Computed values

ωB97M-V/SMD//B3LYP-D4 run on aqueous cleavage of the Ga-O bond of Ga(OH)2(H2O)-OSn(OH)3 (a cluster model of an oxide of In, Ga, Zn or Sn, such as IGZO or ITO) by HF with H3O⁺, 3 further explicit waters, etchant at 1 mol/L, its parts already together, a path on which the metal first binds the new group (remark: this method missed its lab check; includes the metal's uptake of water; the metal may hold too few waters; forms with a further bridge, which can be much lower, were left out) finished: electronic energy of the reactant complex relative to the separated reactants = -139.8 kJ/mol, electronic energy of the first transition state relative to the separated reactants (Ga-F forms and H transfer) = -123.2 kJ/mol, electronic energy of the intermediate relative to the separated reactants (with the bond whole and a new group other than water on the metal) = -186.8 kJ/mol, electronic energy of the second transition state relative to the separated reactants (Ga-O breaks) = -154.3 kJ/mol, electronic energy of the product complex relative to the separated reactants = -156.1 kJ/mol
r²SCAN+rVV10 run on 6-cation-layer rutile (P42/mnm) TiO₂(101) slab in vacuum, 2×1 cell, with 2 NH3 taken up on each face per 50 Å² cell (remark: not checked against measurements) finished: mean bond length in cation layer 1 (counted from the surface, mean of both faces) = 1.902 Å, mean bond length in cation layer 2 (counted from the surface, mean of both faces) = 1.942 Å, mean bond length in cation layer 3 (counted from the surface, mean of both faces) = 1.950 Å
HSE06 on r²SCAN geometries run on amorphous Ga-Zn oxide (Ga:Zn = 5:1), O vacancy holding one H (charge 0; as H on metal; the missing O was bonded to 3 Ga; nearest metals Ga at 1.7 Å, Ga at 2.2 Å, Ga at 2.3 Å, Zn at 3.2 Å and Ga at 3.5 Å) (remark: not checked against measurements; a learned potential made the glass; this form is never the stable one in HSE06) finished: standard deviation of the whole ESR pattern from In, Ga and H hyperfine splittings = 117.2 mT, standard deviation of the whole ESR pattern from In, Ga and H hyperfine splittings (without the nucleus that adds most) = 33.7 mT, participation ratio of the spin (as a share of a cell of about 170 atoms) = 0.034
HISS run on near-interface O vacancy in Al₂O₃/Si(001), 6.7 Å into the amorphous Al2O3 from interface 1, the upper (001) face of Si against Al2O3, at a site bonded to 3 Al, Fermi level at the VBM of Si, against O2 molecules (remark: one site in one model; includes a wider rearrangement of the stack; not converged with the cell's size; a lower structure may be missing; not checked against measurements) finished: formation energy (charge +2) = 4.48 eV
PBE0-D3(BJ) run on gaseous GeI4 finished: Ge-I distance (centre to ligand) = 2.504 Å, intrinsic atomic orbital charge on the central Ge = 0.35 e, Bader charge on the central Ge = 1.04 e
harmonic transition-state theory on RPBE//rev-vdW-DF2 run on reaction Me-amd* → CH3CNCH3* + CH3N* on Ru/Si-terminated CsCl-type RuSi(110), Me-amd: N,N'-dimethylacetamidinate finished: log10 of the forward rate constant in s⁻¹ (200 °C) = -5.1, log10 of the forward rate constant in s⁻¹ (300 °C) = -2.0, log10 of the forward rate constant in s⁻¹ (400 °C) = 0.1, log10 of the backward rate constant in s⁻¹ (300 °C, per site at unit coverages) = -2.4
PBEsol on HSE06 geometries run on α-quartz SiO2 (P3221), vacancy of Si next to interstitial H, charge +1, spin 1, about C1 symmetry, nucleus: Si with 4 O at 1.57 to 1.80 Å, part of the defect, 3.48 Å from the atom with the most spin finished: net spin on the atom (in its Voronoi cell) = 0.001 electrons
RPBE//rev-vdW-DF2 run on reaction Ni(EtCp)2* → Ni(EtCp)* + (EtCp)* on Ni/Si-terminated NiSi(111) (remark: this method puts whole depositions too far uphill) finished: reaction energy (each species adsorbed separately) = -2.06 eV